1. T-YTaO$_{4}$: r2SCAN density 7.48 g/cm³, energy above competing phases 18 meV/atom, cohesive energy 7.42 eV/atom; vs measured: YTaO4 (phase not stated): density = 7.5 g/cm³ (Nb-activated phosphor)
2. Au1 Ba1 C4 Rb1 (space group R3m, no. 160): r2SCAN volume 30.4 Å³ per atom
3. As2 Cs1 Cu3 Mn1 (space group P2$_{1}$/m, no. 11): r2SCAN+rVV10 largest atomic moment 3.84 μB, magnetisation 0.00 T, size of the spin polarisation at Fermi level 0.0 %, lead of parallel spins over the best other order -111 meV per magnetic atom
4. As2 Ba3 O8 (space group R$\bar{3}$m, no. 166): r2SCAN density 5.57 g/cm³, energy above competing phases -171 meV/atom, cohesive energy 5.18 eV/atom; vs measured: density = 5.6 g/cm³ (trigonal)
5. PtGeTe (space group Pca21): r2SCAN+rVV10 volume 20.6 Å³ per atom
6. RbCrH3 (space group P63/mmc): r2SCAN largest atomic moment 2.82 μB, magnetisation 0.00 T, size of the spin polarisation at Fermi level 0.0 %, lead of parallel spins over the best other order -4 meV per magnetic atom
7. Al2 Be1 Ni4 Si3 (space group P3m1, no. 156): PBEsol volume 12.1 Å³ per atom
8. CuPdO2 (space group I4122): a test of r2SCAN's magnetic order (no splitting calculated) mean altermagnetic splitting in HSE06 0.000 eV